First-principles data

| compound | symmetry | method | result |
|---|---|---|---|
| Fe3 Mn1 Ni4 | I4/mmm | PBE | a 5.084 Å; lattice parameter c 7.109 Å; ρ 8.265 g/cm3; average nearest-neighbour interatomic distance 2.528 Å |
| Ag1 In2 Li1 Pt4 | P4/mmm | PET-OMat-S (machine-learned potential) | lowest optical-branch frequency at the BZ center (negative for an imaginary mode) 61.91 cm⁻¹ |